First-principles data

Crystal; Symmetry; Case; Functional; Result
ZrTi6N7; I4/mmm; -; GGA-PBEsol; "density of electronic states g(E) within roughly 0.4 eV on either side of the Fermi level 0.408 states/eV per atom; arithmetic mean of the Voigt and Reuss shear moduli 193.1 GPa; VRH Young's modulus 473.3 GPa; elastic stiffness coefficient c11 535.5 GPa; elastic stiffness coefficient c12 207.5 GPa; elastic stiffness coefficient c13 120.7 GPa"
B2 CoGa; Pm-3m, #221; substitutional As on the Ga site, 1 out of 16; r²SCAN; "density of electronic states g(E) within roughly 0.4 eV on either side of the Fermi level 0.457 states/eV per atom; near-EF spin polarization 16.67 %; net magnetic moment of the simulation cell (spin only) 8.735 μ_B; largest single-site spin moment (m_max) 0.796 μ_B"